Computed values

- NH₂NH on EtCp-precovered Ir(111) (1.2 EtCp/nm²), surface cell area 1.61 nm²: rev-vdW-DF2 (remark: this method missed its lab check on clean surfaces; the clean surface's cell may differ in width) ΔΔE_ads vs. clean surface (positive = weaker binding) 0.38 eV
- CH₃CHOH adsorbed on the MeCp-precovered Rh(111) surface (1.9 MeCp/nm²), surface cell area 1.57 nm²: optB88-vdW//rev-vdW-DF2 (remark: the same calculation in rev-vdW-DF2 missed its lab check on clean surfaces; the clean surface's cell may differ in width) ΔΔE_ads vs. clean surface (positive = weaker binding) 0.09 eV